Calculated properties

Crystal & Space group & Case & Method & Remark & Result \\
\hline
Ti$_{4}$NbVSi$_{4}$ & P4/m, No. 83 & - & HSE & - & average volume per atom 14.7 Å^3/atom \\
CuRhAl$_{2}$ & P4/mmm, No. 123 & - & PET-OMat-S (machine-learned potential) & - & highest Γ-point phonon frequency of the simulation cell 330.6 cm-1 \\
V$_{2}$CrFe & C2, No. 5 & - & MACE-MPA-0 (machine-learned potential) & - & highest Γ-point phonon frequency of the simulation cell 275.1 cm-1 \\
Ba$_{2}$MgIn$_{3}$ & Cm, No. 8 & biaxially strained by +1.5% in the (001) plane & GGA-PBEsol & without LO-TO splitting & highest phonon wavenumber at q = 0 (without LO–TO splitting) 209 cm-1 \\